Calculated properties

| crystal | system | functional | remark | result |
|---|---|---|---|---|
| gaseous In(NEtMe)3 | name: tris(ethylmethylamido)indium | ωB97M-V//ωB97X-D3(BJ) | - | ΔE_relax (cation, neutral geometry → cation geometry) -0.52 eV |
| Ir on W's site in amorphous W4N | mean over sites | RPBE on r2SCAN geometries | not checked against measurements; a learned potential made the glass; other atoms move most in some hops; sites were chosen for an easy hop of the host's atom | E_m into a neighbouring V_W 0.77 eV |